Compound, Space group, Case, Method, Remark, Result, measured
BiSeBr (bismuth selenobromide), No. 11, -, DD-RSH-CAM, -, calculated Eg 2.01 eV, BiSeBr (Pnma): optical gap 1.54 eV (light polarised E perpendicular to c)
Mo2SSe3, P3m1, -3% biaxial strain in the (0001) plane, GFN1-xTB (tight binding), doubtful: it relaxed to a cell whose proportions differ from the given one's by over 8%, strain-induced change in total energy 18.82 meV per atom; mean in-plane stress (negative in compression) -5.354 GPa, -